Relaxed structures from a DFT study of In on P's site near the interface of Al2O3 on In-terminated InP(001)

They can include metastable forms and reference structures, such as a clean host or a free molecule. Learned potentials proposed many of the starting structures, and made any amorphous part.

A periodic cell (Al58H2In57O98P47, charge +2), relaxed in r2SCAN:
262
Lattice="11.8136 0 0 0 11.8136 0 0.3338 0.4991 31.6408" pbc="T T T"
In 0.438 0.133 0.088
In 11.189 6.807 0.078
O 7.849 10.96 0.142
In 5.894 0.182 0.414
In 3.088 2.853 0.555
In 11.531 4.22 0.871
In 8.859 9.391 1.006
In 2.949 9.083 1.107
P 4.582 4.709 1.541
P 7.487 1.796 1.663
P 7.434 7.425 1.744
P 1.344 7.406 1.88
P 10.698 10.777 1.934
P 1.621 1.43 1.987
P 4.677 10.531 2.069
In 5.997 3.28 3.131
In 9.005 0.332 3.212
In 3.06 6.034 3.226
In 0.123 3.012 3.342
In 6.07 8.929 3.43
In 0.144 9.123 3.382
In 3.154 0.153 3.517
In 8.732 6.339 3.597
P 4.669 1.756 4.749
P 1.635 4.547 4.736
P 7.589 10.544 4.702
P 10.407 1.692 4.839
P 7.466 4.569 4.795
P 4.495 7.495 4.785
P 10.496 7.598 4.826
P 1.637 10.496 4.906
In 6.089 0.192 6.217
In 0.18 6.042 6.247
In 0.112 0.202 6.286
In 3.121 3.132 6.261
In 8.981 3.16 6.333
In 5.997 6.082 6.305
In 3.101 9.008 6.337
In 8.99 9.108 6.295
P 1.611 1.684 7.717
P 10.47 4.647 7.738
P 1.593 7.543 7.748
P 7.494 7.601 7.706
P 4.588 10.551 7.705
P 7.507 1.657 7.75
P 4.548 4.606 7.759
P 10.468 10.541 7.76
In 3.08 0.193 9.194
In 8.987 0.196 9.24
In 0.129 3.148 9.214
In 6.032 3.14 9.232
In 3.075 6.087 9.231
In 8.983 6.138 9.199
In 0.115 9.038 9.22
In 6.025 9.071 9.216
P 4.53 1.682 10.673
P 10.468 1.677 10.684
P 1.568 4.651 10.681
P 7.508 4.657 10.654
P 4.557 7.569 10.669
P 10.453 7.58 10.692
P 1.573 10.549 10.655
P 7.5 10.534 10.683
In 6.039 0.233 12.14
In 3.045 3.173 12.13
In 8.992 3.191 12.125
In 3.021 9.029 12.092
In 6.045 6.116 12.174
In 11.914 6.105 12.196
In 8.963 9.048 12.158
In 11.919 12.002 12.189
P 4.512 10.515 13.487
P 1.543 1.756 13.609
P 7.507 1.751 13.583
P 4.531 4.633 13.6
P 1.561 7.618 13.644
P 10.396 10.529 13.637
P 10.441 4.62 13.66
P 7.54 7.561 13.666
In 3.077 12.034 14.91
In 6.029 9.145 14.983
In 8.955 0.276 15.078
In 5.985 3.156 15.091
In 3.045 6.097 15.06
In 11.803 9.001 15.14
In 11.873 3.16 15.198
In 8.992 6.053 15.192
P 4.636 7.571 16.45
P 1.448 10.724 16.356
P 4.653 1.463 16.457
P 7.304 10.761 16.463
P 7.463 4.558 16.649
P 1.592 4.684 16.588
P 10.427 1.624 16.675
P 10.514 7.436 16.755
In 3.002 9.114 17.454
In 8.835 9.112 17.541
In 3.045 2.914 17.658
In 6.348 6.415 17.955
In 0.363 0.397 18.168
In 8.858 2.973 18.175
O 1.492 7.959 18.336
In 6.027 0.349 18.447
In 0.502 6.157 18.435
O 7.297 8.107 18.587
O 1.49 2.023 18.788
O 7.731 1.424 19.152
O 4.415 3.328 19.159
H 9.617 4.027 19.316
O 2.617 10.187 19.286
O 8.562 10.267 19.341
O 3.298 5.992 19.658
Al 1.259 9.014 19.707
O 4.287 0.701 19.767
O 5.573 10.253 19.771
O 0.643 4.599 19.903
Al 7.084 9.309 19.879
O 11.352 9.348 19.921
Al 4.537 4.843 19.986
O 6.015 5.839 19.961
O 11.501 11.785 20.091
Al 1.068 2.925 20.229
Al 10.04 10.673 20.288
Al 3.919 10.865 20.3
O 11.704 6.972 20.61
Al 4.321 2.252 20.738
Al 7.897 1.455 20.952
O 11.36 2.476 21.026
O 6.186 2.215 21.147
Al 3.01 6.827 21.123
O 2.221 8.36 21.064
O 2.541 2.948 21.216
O 9.465 0.483 21.317
Al 0.379 5.514 21.377
O 7.086 8.266 21.359
Al 6.133 6.744 21.517
Al 10.905 8.354 21.451
O 4.683 4.056 21.591
O 9.526 9.573 21.583
Al 11.322 0.787 21.741
O 8.462 3.093 21.704
O 3.121 10.688 21.97
Al 10.19 3.281 22.122
Al 6.631 3.719 22.122
O 2.043 5.674 22.138
O 4.466 6.915 22.123
O 7.243 12.018 22.165
O 4.203 1.225 22.363
O 10.841 4.918 22.369
O 1.166 0.938 22.547
Al 3.011 4.091 22.569
O 6.843 5.478 22.554
O 9.784 7.41 22.593
Al 8.403 8.606 22.633
O 0.277 9.099 22.618
Al 2.101 9.29 22.583
Al 5.883 1.137 22.81
Al 8.883 11.584 23.005
Al 2.785 12.163 22.99
O 10.776 11.531 23.204
O 10.879 2.419 23.506
O 6.421 2.748 23.601
Al 10.134 6.037 23.601
O 1.544 3.752 23.728
O 2.824 8.14 23.749
O 8.455 10.031 23.813
Al 0.921 2.093 23.919
O 4.061 4.748 23.903
Al 3.752 6.585 23.928
Al 11.694 10.252 23.92
O 7.54 7.74 23.989
O 8.748 1.165 24.199
Al 7.094 6.065 24.25
O 1.697 10.356 24.208
O 8.832 5.234 24.465
O 6.061 0.515 24.597
O 2.719 1.217 24.562
O 11.604 6.39 24.559
Al 7.248 1.807 24.821
Al 1.089 5.148 24.785
O 5.248 6.89 24.819
Al 10.211 1.738 25.124
Al 2.285 8.983 25.208
Al 8.082 8.999 25.223
O 2.494 6.053 25.324
O 10.882 9.588 25.334
O 11.998 1.533 25.416
Al 4.951 4.495 25.397
O 6.677 4.796 25.443
O 6.262 9.604 25.526
O 9.341 7.645 25.756
Al 11.244 7.777 25.824
Al 8.421 4.193 25.915
Al 3.652 1.347 26.047
Al 5.296 8.22 25.986
Al 6.053 11.277 26.009
O 10.121 3.395 26.098
O 4.493 2.947 26.209
O 7.747 2.549 26.307
O 3.617 8.769 26.336
O 1.011 4.327 26.387
O 1.116 8.355 26.357
O 9.687 0.545 26.529
O 4.543 11.787 26.748
O 8.459 9.819 26.803
Al 10.174 10.571 26.765
Al 0.719 0.998 26.944
Al 2.512 5.242 27.029
O 4.363 5.322 26.97
O 12.057 11.186 27.103
O 10.966 6.474 27.152
Al 9.21 6.699 27.224
O 6.407 7.543 27.241
O 2.371 1.368 27.333
Al 11.437 3.66 27.267
O 6.92 12.083 27.402
O 8.482 5.118 27.467
Al 8.367 1.327 27.621
Al 2.517 8.127 27.709
Al 4.595 3.6 27.962
O 11.586 2.046 28.051
O 1.814 6.509 28.069
Al 5.403 6.366 28.227
Al 7.5 8.988 28.153
O 10.677 9.562 28.267
O 2.865 4.012 28.457
Al 11.975 6.247 28.539
O 4.052 7.566 28.539
Al 5.412 11.923 28.526
O 8.701 7.6 28.591
O 5.891 9.817 28.591
Al 0.377 10.337 28.608
O 4.722 1.995 28.69
O 5.928 4.649 28.682
O 8.281 2.754 28.929
Al 7.664 4.399 28.883
O 11.906 4.486 28.874
O 1.902 9.457 28.853
Al 3.087 1.4 28.965
O 9.229 0.479 29.101
O 3.73 11.623 29.329
Al 10.834 1.159 29.406
Al 9.851 8.607 29.524
Al 5.089 8.575 29.562
O 8.325 9.695 29.625
Al 1.568 3.741 29.667
O 11.324 7.358 29.654
O 11.952 11.653 29.79
O 6.077 7.135 29.896
Al 8.05 11.339 30.037
O 6.449 12.107 30.012
O 1.963 2.056 30.134
Al 2.893 10.319 30.065
O 8.042 4.843 30.584
O 4.069 9.227 30.789
O 10.809 2.163 30.865
In 8.841 2.858 31.045
O 10.276 8.872 31.244
O 1.784 4.473 31.26
O 2.085 10.813 31.523
H 4.75 2.158 31.62
In 6.763 6.203 31.601

A periodic cell (Al58H2In57O98P47, charge +1, net moment 1 μB), relaxed in r2SCAN:
262
Lattice="11.8136 0 0 0 11.8136 0 0.3338 0.4991 31.6408" pbc="T T T"
H 4.394 1.717 -0.002
In 0.417 0.158 0.067
In 11.191 6.823 0.14
O 7.85 10.965 0.146
In 5.943 0.288 0.381
In 3.02 2.902 0.578
In 11.252 4.147 0.761
In 8.878 9.411 1.005
In 2.989 9.16 1.119
P 7.538 1.853 1.649
P 4.576 4.723 1.554
P 7.442 7.447 1.745
P 1.386 7.47 1.864
P 1.568 1.469 2.006
P 4.72 10.621 2.05
P 10.705 10.795 1.955
In 6.022 3.285 3.122
In 9.009 0.374 3.209
In 3.053 6.067 3.212
In 0.056 3.125 3.288
In 6.073 8.973 3.408
In 0.167 9.147 3.379
In 3.149 0.207 3.492
In 8.795 6.329 3.547
P 1.632 4.575 4.729
P 7.596 10.573 4.703
P 10.428 1.727 4.838
P 4.671 1.788 4.754
P 7.484 4.603 4.784
P 4.505 7.528 4.772
P 10.509 7.624 4.825
P 1.656 10.531 4.903
In 6.09 0.216 6.205
In 3.118 3.167 6.247
In 0.188 6.066 6.236
In 0.121 0.234 6.269
In 8.986 3.178 6.316
In 6.011 6.113 6.279
In 3.111 9.033 6.323
In 8.998 9.13 6.279
P 1.619 1.71 7.718
P 7.509 1.681 7.749
P 4.559 4.637 7.749
P 10.474 4.669 7.735
P 1.601 7.569 7.746
P 7.502 7.624 7.704
P 4.594 10.573 7.708
P 10.478 10.565 7.754
In 3.083 0.215 9.186
In 8.992 0.216 9.226
In 0.131 3.17 9.204
In 6.033 3.164 9.219
In 3.082 6.109 9.219
In 8.988 6.157 9.189
In 0.119 9.06 9.209
In 6.031 9.09 9.207
P 4.535 1.703 10.672
P 10.471 1.696 10.683
P 1.574 4.671 10.679
P 7.512 4.676 10.654
P 4.563 7.588 10.67
P 10.458 7.599 10.691
P 1.577 10.569 10.655
P 7.506 10.553 10.682
In 6.042 0.25 12.134
In 3.045 3.189 12.125
In 8.993 3.207 12.119
In 3.023 9.045 12.087
In 11.92 0.205 12.183
In 6.047 6.131 12.169
In 11.917 6.121 12.19
In 8.965 9.064 12.152
P 4.515 10.53 13.488
P 1.545 1.77 13.611
P 7.51 1.764 13.584
P 4.533 4.647 13.602
P 1.564 7.632 13.646
P 10.398 10.543 13.64
P 10.444 4.634 13.662
P 7.543 7.575 13.667
In 3.076 12.045 14.91
In 6.028 9.156 14.982
In 8.954 0.287 15.078
In 5.985 3.167 15.089
In 3.044 6.107 15.061
In 11.803 9.012 15.139
In 11.873 3.17 15.198
In 8.992 6.064 15.191
P 1.447 10.733 16.362
P 4.654 1.471 16.459
P 4.636 7.58 16.453
P 7.305 10.768 16.467
P 1.592 4.692 16.594
P 10.427 1.633 16.68
P 7.463 4.566 16.651
P 10.515 7.444 16.757
In 2.998 9.118 17.457
In 8.834 9.117 17.544
In 3.043 2.918 17.66
In 6.343 6.418 17.961
In 0.355 0.399 18.178
In 8.854 2.978 18.18
O 1.492 7.96 18.34
In 6.026 0.35 18.449
In 0.5 6.158 18.445
O 7.299 8.108 18.59
O 1.491 2.02 18.789
O 7.733 1.423 19.153
O 4.414 3.324 19.164
H 9.609 4.036 19.321
O 2.618 10.184 19.293
O 8.562 10.267 19.347
O 3.297 5.987 19.663
Al 1.259 9.014 19.713
O 4.286 0.695 19.768
O 5.573 10.248 19.776
O 0.643 4.592 19.906
Al 7.085 9.306 19.887
O 11.351 9.341 19.927
Al 4.535 4.837 19.994
O 6.012 5.837 19.965
O 11.5 11.78 20.102
Al 1.067 2.917 20.233
Al 10.04 10.668 20.299
Al 3.922 10.859 20.307
O 11.695 6.958 20.608
Al 4.322 2.245 20.744
Al 7.896 1.445 20.956
O 11.355 2.469 21.018
O 6.186 2.207 21.147
Al 3.007 6.819 21.131
O 2.217 8.352 21.067
O 2.539 2.937 21.221
O 9.463 0.473 21.324
Al 0.374 5.503 21.382
O 7.083 8.257 21.361
Al 6.13 6.736 21.527
Al 10.9 8.342 21.453
O 4.679 4.045 21.596
O 9.52 9.557 21.582
O 8.461 3.083 21.704
Al 11.315 0.788 21.76
O 3.121 10.674 21.976
Al 10.188 3.271 22.122
Al 6.63 3.705 22.131
O 2.038 5.664 22.138
O 4.463 6.906 22.129
O 7.237 12 22.156
O 4.206 1.209 22.362
O 10.837 4.907 22.375
O 1.167 0.925 22.546
Al 3.004 4.083 22.577
O 6.838 5.465 22.556
O 9.781 7.396 22.596
Al 8.4 8.592 22.638
O 0.272 9.085 22.617
Al 2.095 9.278 22.591
Al 5.885 1.12 22.818
Al 8.875 11.571 23.012
Al 2.786 12.152 22.99
O 10.769 11.511 23.209
O 10.882 2.382 23.487
O 6.42 2.729 23.605
Al 10.127 6.025 23.612
O 1.535 3.741 23.73
O 2.812 8.121 23.753
O 8.444 10.016 23.816
Al 0.931 2.075 23.926
O 4.054 4.736 23.908
Al 3.743 6.571 23.945
Al 11.683 10.229 23.927
O 7.532 7.721 23.985
O 8.738 1.161 24.188
O 1.688 10.337 24.211
Al 7.088 6.047 24.256
O 8.822 5.213 24.461
O 6.066 0.492 24.592
O 2.716 1.21 24.557
O 11.595 6.371 24.571
Al 7.242 1.792 24.837
Al 1.078 5.13 24.802
O 5.241 6.875 24.827
Al 10.207 1.717 25.12
Al 2.274 8.964 25.215
Al 8.069 8.976 25.229
O 2.485 6.033 25.335
O 10.86 9.554 25.326
O 11.996 1.519 25.413
Al 4.941 4.484 25.409
O 6.668 4.777 25.441
O 6.251 9.583 25.52
O 9.321 7.616 25.764
Al 11.228 7.758 25.845
Al 8.417 4.177 25.923
Al 5.29 8.201 26.002
Al 6.053 11.258 26.011
Al 3.644 1.331 26.052
O 10.121 3.377 26.079
O 4.482 2.931 26.208
O 7.743 2.538 26.318
O 3.608 8.747 26.336
O 1.002 4.299 26.394
O 1.105 8.336 26.36
O 9.681 0.526 26.504
O 4.536 11.765 26.731
O 8.443 9.802 26.804
Al 10.155 10.551 26.761
Al 0.71 0.962 26.94
Al 2.5 5.215 27.049
O 4.354 5.301 26.98
O 12.048 11.145 27.058
O 10.955 6.465 27.17
Al 9.196 6.68 27.243
O 6.41 7.52 27.242
O 2.36 1.343 27.328
Al 11.424 3.62 27.271
O 6.914 12.083 27.39
O 8.472 5.098 27.47
Al 8.377 1.32 27.642
Al 2.513 8.092 27.713
O 11.568 2.001 28.04
Al 4.588 3.581 27.97
O 1.794 6.484 28.078
Al 5.415 6.343 28.242
Al 7.498 8.97 28.171
O 10.674 9.509 28.239
O 2.854 3.994 28.47
O 4.049 7.54 28.529
Al 5.409 11.9 28.525
Al 11.955 6.22 28.566
O 8.696 7.588 28.604
O 5.881 9.8 28.576
Al 0.383 10.279 28.558
O 4.712 1.97 28.678
O 5.937 4.613 28.673
O 1.906 9.42 28.842
Al 7.678 4.341 28.899
O 11.885 4.45 28.867
Al 3.079 1.376 28.965
O 8.398 2.746 28.955
O 9.233 12.205 29.046
O 3.721 11.595 29.307
Al 10.83 1.057 29.374
Al 9.855 8.591 29.539
Al 5.066 8.569 29.556
O 8.316 9.675 29.641
Al 1.547 3.718 29.683
O 11.307 7.32 29.693
O 11.997 11.586 29.727
O 6.059 7.135 29.893
Al 8.052 11.33 30.046
O 6.448 12.089 29.999
O 1.968 2.039 30.134
Al 2.863 10.314 30.065
O 8.013 4.899 30.565
O 4.048 9.223 30.782
O 10.897 1.954 30.877
In 9.167 3.147 31.178
O 10.313 8.915 31.239
O 1.685 4.46 31.271
O 2.091 10.85 31.526
In 6.752 6.226 31.61

A periodic cell (Al58H2In57O98P47, charge -2), relaxed in r2SCAN:
262
Lattice="11.8136 0 0 0 11.8136 0 0.3338 0.4991 31.6408" pbc="T T T"
In 6.452 5.759 -0.001
In 0.475 0.101 0.09
In 9.069 3.146 0.082
O 7.846 10.989 0.12
In 11.316 6.789 0.168
In 5.925 0.368 0.31
In 2.912 3.03 0.382
In 8.837 9.384 0.965
In 3.064 9.216 1.077
P 4.566 4.704 1.543
In 10.628 4.686 1.645
P 7.472 1.832 1.699
P 1.46 7.547 1.846
P 7.324 7.535 1.771
P 1.616 1.519 1.946
P 10.662 10.801 1.933
P 4.726 10.735 2.032
In 8.987 0.394 3.218
In 6.003 3.295 3.168
In 3.074 6.084 3.176
In 8.912 6.08 3.23
In 0.195 3.126 3.299
In 6.031 9.032 3.374
In 0.125 9.139 3.374
In 3.117 0.247 3.467
P 7.567 10.601 4.726
P 4.614 1.81 4.796
P 10.436 1.765 4.834
P 1.678 4.634 4.784
P 7.402 4.704 4.808
P 4.472 7.587 4.778
P 10.39 7.637 4.766
P 1.609 10.573 4.892
In 0.117 6.148 6.148
In 6.065 0.25 6.195
In 8.928 3.243 6.226
In 8.998 9.137 6.242
In 0.075 0.258 6.262
In 3.12 3.221 6.29
In 5.966 6.156 6.27
In 3.061 9.072 6.296
P 1.588 1.738 7.729
P 7.495 1.728 7.741
P 10.447 4.703 7.699
P 1.555 7.6 7.74
P 7.477 7.663 7.713
P 4.561 10.599 7.713
P 4.539 4.692 7.81
P 10.439 10.593 7.773
In 8.969 6.182 9.149
In 3.057 0.246 9.171
In 8.963 0.259 9.205
In 6.026 3.199 9.209
In 11.904 3.211 9.165
In 3.028 6.15 9.213
In 6.009 9.12 9.189
In 11.904 9.092 9.19
P 4.518 1.731 10.675
P 10.447 1.732 10.685
P 1.532 4.698 10.687
P 7.505 4.708 10.664
P 4.534 7.62 10.675
P 10.433 7.622 10.691
P 1.553 10.595 10.663
P 7.481 10.588 10.686
In 6.019 0.277 12.124
In 3.022 3.218 12.102
In 8.979 3.237 12.114
In 6.025 6.16 12.148
In 3.002 9.074 12.078
In 8.944 9.092 12.132
In 11.895 0.237 12.165
In 11.886 6.151 12.182
P 4.495 10.554 13.494
P 1.529 1.795 13.61
P 7.495 1.789 13.587
P 4.512 4.672 13.597
P 10.378 10.567 13.64
P 10.426 4.66 13.676
P 7.526 7.599 13.666
P 1.545 7.656 13.651
In 3.056 0.255 14.905
In 6.012 9.175 14.972
In 8.939 0.312 15.073
In 5.966 3.19 15.074
In 3.025 6.127 15.052
In 11.785 9.035 15.13
In 11.864 3.195 15.19
In 8.97 6.089 15.19
P 4.649 1.487 16.449
P 4.627 7.595 16.449
P 1.432 10.751 16.369
P 7.295 10.781 16.467
P 1.579 4.713 16.599
P 10.42 1.655 16.676
P 7.442 4.583 16.652
P 10.506 7.46 16.759
In 2.984 9.127 17.445
In 8.825 9.13 17.538
In 3.037 2.933 17.645
In 6.326 6.434 17.964
In 0.335 0.415 18.18
In 8.85 2.999 18.173
O 1.494 7.96 18.347
In 6.033 0.356 18.44
In 0.483 6.167 18.462
O 7.298 8.116 18.594
O 1.5 2.023 18.779
O 7.764 1.411 19.125
O 4.414 3.32 19.147
H 9.607 4.077 19.296
O 2.643 10.166 19.298
O 8.585 10.26 19.348
O 4.286 0.681 19.735
O 3.318 5.982 19.659
Al 1.284 9.011 19.727
O 5.594 10.241 19.794
O 0.66 4.584 19.904
Al 7.107 9.303 19.906
Al 4.548 4.825 19.992
O 6.024 5.826 19.962
O 11.38 9.331 19.952
O 11.517 11.774 20.101
Al 1.078 2.907 20.232
Al 10.066 10.656 20.311
Al 3.943 10.848 20.312
O 11.69 6.932 20.604
Al 4.338 2.23 20.727
Al 7.917 1.417 20.933
O 11.355 2.461 20.983
O 6.205 2.177 21.094
Al 3.025 6.8 21.137
O 2.222 8.327 21.078
O 2.549 2.921 21.221
O 9.48 0.447 21.31
Al 0.384 5.483 21.389
O 7.102 8.232 21.364
Al 6.14 6.715 21.536
Al 10.917 8.323 21.468
O 4.698 4.01 21.577
O 9.522 9.525 21.573
O 8.479 3.057 21.672
Al 11.318 0.794 21.787
O 3.135 10.64 21.973
Al 10.201 3.253 22.113
Al 6.636 3.669 22.107
O 2.049 5.639 22.12
O 4.477 6.897 22.125
O 7.25 11.943 22.095
O 4.23 1.157 22.309
O 10.853 4.883 22.381
O 1.186 0.9 22.518
O 6.854 5.429 22.538
Al 3.001 4.065 22.587
O 9.811 7.37 22.606
Al 8.42 8.554 22.649
O 0.287 9.048 22.637
Al 2.106 9.247 22.613
Al 5.904 1.054 22.785
Al 8.892 11.514 22.991
Al 2.802 12.133 22.964
O 10.786 11.447 23.175
O 10.905 2.297 23.426
O 6.435 2.661 23.546
Al 10.161 6.007 23.642
O 1.533 3.72 23.745
O 2.813 8.087 23.771
O 8.467 9.97 23.816
Al 0.969 2.031 23.932
O 4.076 4.724 23.871
Al 3.73 6.54 23.989
O 7.553 7.68 23.981
Al 11.703 10.199 23.951
O 8.756 1.109 24.129
Al 7.131 6.003 24.244
O 1.712 10.31 24.219
O 8.845 5.171 24.431
O 6.095 0.41 24.53
O 2.73 1.228 24.499
O 11.629 6.335 24.594
Al 7.251 1.728 24.782
O 5.247 6.836 24.834
Al 1.098 5.085 24.878
Al 10.209 1.66 25.104
Al 2.305 8.945 25.247
Al 8.089 8.936 25.248
O 11.995 1.411 25.371
Al 4.955 4.52 25.393
O 6.692 4.749 25.412
O 2.524 5.956 25.366
O 10.902 9.531 25.356
O 6.272 9.536 25.509
O 9.361 7.568 25.755
Al 8.438 4.134 25.913
Al 11.269 7.732 25.888
Al 3.652 1.355 26.016
O 10.153 3.336 26.008
Al 5.318 8.157 26.036
Al 6.04 11.214 25.999
O 4.569 2.917 26.104
O 7.77 2.495 26.212
O 0.988 4.246 26.447
O 1.145 8.29 26.376
O 3.637 8.71 26.351
O 9.674 0.473 26.466
O 4.515 11.76 26.654
O 8.481 9.753 26.813
Al 10.185 10.524 26.809
Al 0.713 0.946 26.942
O 4.403 5.288 26.987
O 12.05 11.135 27.134
O 2.355 1.385 27.244
Al 2.538 5.043 27.179
O 11.007 6.471 27.21
O 6.468 7.455 27.222
Al 11.374 3.591 27.292
Al 9.242 6.649 27.26
O 6.894 12.069 27.337
O 8.538 5.065 27.446
Al 8.364 1.292 27.596
Al 2.522 8.038 27.75
Al 4.739 3.578 27.885
O 11.532 1.962 28.011
O 1.831 6.393 28.113
Al 7.535 8.929 28.19
Al 5.475 6.315 28.264
O 10.707 9.47 28.274
O 3.011 3.72 28.354
O 4.077 7.507 28.533
O 5.916 9.723 28.505
Al 5.353 12.034 28.489
O 4.834 1.984 28.585
O 6.041 4.606 28.631
Al 11.99 6.144 28.626
O 8.739 7.556 28.62
O 8.419 2.689 28.732
Al 0.372 10.306 28.666
O 1.935 9.452 28.843
Al 3.048 1.762 28.885
Al 7.769 4.263 28.915
O 11.702 4.403 28.889
O 9.215 12.171 29.029
O 3.65 11.811 29.238
Al 10.743 1.133 29.404
Al 5.098 8.56 29.537
Al 9.892 8.552 29.582
O 11.36 7.276 29.735
O 8.334 9.645 29.659
O 11.843 11.606 29.825
O 6.081 7.123 29.892
Al 2.946 10.44 29.987
Al 8.028 11.309 30.033
O 6.413 12.037 29.96
O 1.839 1.996 30.149
Al 0.704 3.394 30.204
O 8.008 4.864 30.573
O 11.065 2.321 30.702
O 4.128 9.344 30.717
O 1.595 4.483 31.209
O 10.362 8.891 31.261
H 4.684 2.299 31.524
O 2.122 10.836 31.467
